Calculated properties

At the PBEsol ΔSCF on r2SCAN+rVV10 geometries level, a surface Al atom (bonded to 5 O, and to N of the adsorbate; 1.9 Å below the adsorbate-free surface's top heavy atom) beside intact adsorbed MeNH2 on a-Al2O3 (7.2 OH/nm²) (at a coverage of 0.90/nm²) (remark: one small patch, and a learned potential made the glass; the surface is metastable, as it has a lower form) shows an Al 2p3/2 CLS relative to the substrate component of 0.51 eV.